DFT results

Q: What does AM05 give for HfAgCu (I4mm)?
A: The formation energy is -0.06 eV per atom.

Q: What does GGA-PBEsol give for ScV2N3 (Immm)?
A: The formation energy is -1.44 eV per atom.

Q: What does r2SCAN meta-GGA give for orthorhombic CsAuHgTe2 (Cmme, No. 67)?
A: The formation energy is -0.57 eV per atom.

Task: estimate the GGA-PBEsol result for WP (P-6m2).
Answer: formation energy -0.50 eV per atom

Q: What does GGA-PBEsol give for TiIrAs (P-62m)?
A: The formation energy is -0.71 eV per atom.

Task: estimate the DFT-LDA result for GaAl3As3Sb (Amm2).
Answer: formation energy -0.35 eV per atom

Q: What does HSE06 hybrid DFT give for tetragonal CrPt4 (I4/m, No. 87) (remark: not the ground state)?
A: The formation energy is -0.25 eV per atom.

Q: What does WC give for NaLaIn2Br6 (R3) (remark: doubtful: it includes the strain energy of another functional's geometry)?
A: The formation energy is -1.44 eV per atom.